Simulation summary

Nb2Mo5 [I4/mmm], +0.8% uniaxial strain along [110] by SevenNet-l3i5 (machine-learned potential) → mean atomic volume 17 Å3/atom
Zr2MoGe2 [P4/mbm, tetragonal] by AM05 → mean atomic volume 17 Å3/atom